Computed values

According to transition-state theory on rev-vdW-DF2//r2SCAN+rVV10, the reaction SiH2CH3* → SiH(CH3)* + H* (decomposition of an adsorbed fragment; the group's H moves to a surface Ge atom that is two bonds from its site, and its Si atom bonds to a surface Ge atom that is two bonds from its site) at the two atoms of one dimer (Ge-SiH2CH3 and Ge-H) on otherwise clean Ge(001)-2×1 (2.56 nm² cell) (remark: r2SCAN+rVV10 missed its lab check on barriers; may be too high, as neighbouring dimers tilt alike at a saddle) has a log₁₀ of the first-order rate constant for barrier crossing at 300 °C, in s⁻¹ of 4.3, a log₁₀ of the first-order rate constant for barrier crossing at 400 °C, in s⁻¹ of 5.4 and a log₁₀ of the first-order rate constant for barrier crossing at 500 °C, in s⁻¹ of 6.3.

According to r2SCAN meta-GGA, a vanadium atom occupying a zirconium lattice site in m-ZrO2 (net spin 2 μB at charge -1 and 3 μB at charge -2) (remark: from an extrapolated curve; such barriers missed their lab check, and real ones can be far lower) has a classical electron capture barrier at charge -1 from the configuration coordinate diagram of 0.09 eV and a ΔEb for e⁻ capture (Marcus), initial charge state -1 of 0.08 eV.

According to DFT (PBEsol), Mn on a Ni site at the Σ7 (321)[-111] symmetric tilt grain boundary of CsCl-structured NiAl (one solute atom per 0.92 nm²) (remark: not checked against measurements) has a free-surface minus interface segregation energy per solute atom (Rice-Wang, negative = embrittling), with the most stable site on either fracture surface of 0.15 eV.

At the rev-vdW-DF2//r2SCAN+rVV10 level, the reaction Hf* + 4 F* + 3 CF3COOH(g) → Hf vacancy + HfF(CF3COO)3(g) + 3 HF(g) at a top Hf atom (originally bonded to 6 F; already out on the surface, 6.3 Å from its lattice site) on fluorinated monoclinic HfO2(-111), with 18.3 F per nm² (in a rebuilt form of the surface, 1.31 nm² cell) (remark: r2SCAN+rVV10 missed its lab check on which materials etch; the surface has many rebuilt forms, and lower ones may exist; the surface is metastable, as it has a lower form) shows a ΔE_rxn per atom removed (overall reaction) of 2.68 eV.

According to r2SCAN+rVV10, tetragonal P42/nmc HfO2 with Si and Sn substituting 6.25% and 6.25% of the cations, respectively (stress-free, one quasi-random Hf28Si2Sn2O64 cell) (remark: not checked against measurements; the tetragonal cell is distorted, and is tetragonal only on average) has a shortest pseudocubic lattice parameter of 5.028 Å, an intermediate edge length of the pseudocubic cell of 5.032 Å and a longest edge of the pseudocubic cell of 5.231 Å.

At the LAK ΔSCF on r2SCAN geometries level, an In atom (with a share of the trapped electrons; neighbours O at 2.10, 2.19 and 2.26 Å; nearest metal In at 3.26 Å; 1.86 Å from the defect) at an O vacancy (charge 0; the missing O was bonded to 4 In; nearest metals In at 1.9 Å, In at 2.3 Å, In at 2.5 Å, In at 2.7 Å and Zn at 3.1 Å) in amorphous ternary oxide containing indium and zinc in a mole ratio of 5 to 1 (remark: not checked against measurements; a learned potential made the glass; it may ionize in a larger cell) shows an In 3d chemical shift in binding energy, referenced to the average of all In sites in the defect-free film of -0.61 eV.

At the r2SCAN+rVV10 level, the reaction N-H* + SiBr4 → N-SiBr3* + HBr (first ligand exchange) on (0001) surface of β-Si3N4 covered with NH2 (6.0 nm⁻²) and NH (6.0 nm⁻²) (1.50 nm² cell) shows a μ_after − μ_before for the surface in this step (per cell, outward component, without any gaseous product) of -0.52 e Å.

At the r2SCAN meta-GGA level, an interstitial La atom in a-SiO2 with an OH:Si ratio of 1:6 (charge +1, mean over cells) (remark: the glass is a bond-switching model; a saddle is unconfirmed) shows a strain energy of the glass at the transition state of migration of 9.04 eV.

According to optB88-vdW//rev-vdW-DF2, CHN(CH)CHCHN(ads) → CHN(C)CHCHN(ads) + H(ads) on CoSi2(110) with mixed Co/Si termination (remark: not checked against measurements; the surface itself rearranges) has a ΔE_rxn (species adsorbed separately) of 0.22 eV.

At the RPBE level, a single Nb adatom at a square-microfacet (A-type) step on the Co(0001) surface (remark: the same calculation in r2SCAN+rVV10 missed its lab check on barriers) shows a terrace hopping barrier, upper terrace of 0.247 eV, a step-edge diffusion barrier (hopping along the step's foot) of 0.362 eV, a downhill hopping barrier across the step, from the upper edge of 0.860 eV, an Ehrlich–Schwöbel barrier via hopping (saddle-point energy at the step minus that on the terrace) of 0.956 eV, an activation energy for step descent via the exchange mechanism, starting at the upper edge of 0.183 eV and an excess energy of the exchange-descent transition state over the terrace-diffusion transition state of 0.279 eV.

According to PBE0-D3(BJ)//ωB97X-D3(BJ), the reactant complex of the gas-phase insertion Al(CH3)2Cl + GeH2 → Al(GeH2CH3)(CH3)Cl (singlet) (remark: not checked against measurements) has a ΔH_298 with respect to the isolated reactants of -124.6 kJ mol⁻¹.

According to RPBE, a single Cu adatom on the Al(111) surface whose outermost layer is one-quarter Mn (remark: not checked against measurements; the adatom is metastable, as it's lower once it enters or rearranges the surface; the adatom is partly embedded, or the surface buckles under it; the added element's arrangement is assumed) has an adatom migration barrier for hopping in the most favorable direction of 0.411 eV.